α-cristobalite SiO2(101) with a single-silanol density of 4.9 nm⁻², band of the C-H stretch of CH bonded to two C and Ir (4 modes per cell) at the reacting site after the step O-H* + Ir(MeCp)(chd) → O-Ir(chd)* + MeCpH (chd = 1,3-cyclohexadiene), cell area 1.6 nm² / rev-vdW-DF2 (remark: such values missed their lab check in r2SCAN+rVV10; the product may have lower forms) / harmonic wavenumber (intensity-weighted mean) 3062 cm-1